First-principles data

PBEsol at r2SCAN's lattice predicts that phosphorus-site oxygen paired with phosphorus-site oxygen in gallium(III) phosphide (charge -2, C1 symmetry) (remark: the cell may be too small) has a shortest O–Ga bond length at the defect (64-site supercell, single k-point) of 1.875 Å and an average O–Ga bond length over 3 neighbors, defect's O with the longer nearest-Ga distance, 64-site supercell, single k-point of 1.977 Å.
r2SCAN+rVV10 predicts that a surface O atom (bonded to Ga, and to Hf of the adsorbate; 0.3 Å below the adsorbate-free surface's top heavy atom) beside the adsorbed product of the step O-H* + O-Hf(NEtMe)3* → (O)2Hf(NEtMe)2* + HNEtMe (earlier: Hf(NEtMe)4 binds at O-H and loses NEtMe as HNEtMe) on OH-terminated amorphous InGaZnO4 (6.9 OH nm⁻²) (coverage 0.86 per nm²) (remark: one small patch, and a learned potential made the glass; the surface is metastable, as it has a lower form; the product may have lower forms) has a length of the O–Ga bond of 1.92 Å and an O(surface)-Hf(adsorbate) bond distance of 1.88 Å.